Calculated properties

Zn<sub>2</sub>CdHgS<sub>3</sub>Se (space group No. 38), +1.5% biaxial strain in the (100) plane; Stillinger-Weber (force field); strain energy 3.883 meV per atom; half-trace of the in-plane stress tensor (compression negative) 1.780 GPa
PbCd2Te3 (space group Cc); DFT-r2SCAN; incompressibility 25 GPa
MgSr2Al7 (space group P-4m2); r2SCAN+D3(BJ)-ATM; theoretical bandgap 0.00 eV
Ti<sub>2</sub>Pt<sub>2</sub>PbSi (space group No. 115); LAK; formation energy per atom -0.72 eV/atom
ScAlBi2O6 (space group Cm); r2SCAN+D3(BJ); formation energy per atom -2.40 eV/atom
IrRuSi<sub>2</sub> (space group No. 31); DFT-PBEsol; formation energy per atom -0.71 eV/atom
ScNi2P2 (space group P-3m1); DFT-r2SCAN (remark: doubtful: the average over energy may be far from the value at the Fermi level itself, and can even change the other way); density of states within about 0.2 eV of the Fermi energy 0.782 states/eV per atom
Pb<sub>2</sub>Mn<sub>2</sub>S<sub>3</sub>Te (space group No. 6); DFT-r2SCAN; largest atomic spin magnetic moment 4.266 μ_B